Calculated properties

According to r²SCAN with semicore states, an O atom (bonded to 1 In and 3 Ga at 1.93 to 2.44 Å) in amorphous InGaZnO4 (cooled at 270 K/ps) (defect-free, quenched sample 4) (remark: such values missed their lab check; a learned potential made the glass) has a C_Q(¹⁷O) of -3.42 MHz.